Calculated properties

amorphous GaZnO_x (Ga/Zn = 5/1), Ga atom (bonded to 4 O; 3.20 Å from the defect) at interstitial H (charge -1; as a hydroxyl; nearest metals Ga at 2.4 Å, Ga at 2.5 Å, Ga at 2.6 Å, Ga at 3.1 Å and Ga at 3.2 Å)
functional: LAK on r2SCAN geometries
remark: such values missed their lab check; a learned potential made the glass; metals trap two of the electrons; includes a lasting rearrangement of the glass
quadrupole coupling C_Q of ⁷¹Ga: -22.7 MHz